Simulation summary

* rutile titanium(IV) oxide (#136), oxygen vacancy, charge 0, spin 1, about C1 symmetry, nucleus: Ti with 6 O at 2.00 to 2.03 Å, with the most spin: DD-PBE0 on HSE06 geometries (remark: not checked against measurements) quadrupole coupling constant eQV_zz/h for titanium-47 26.3 MHz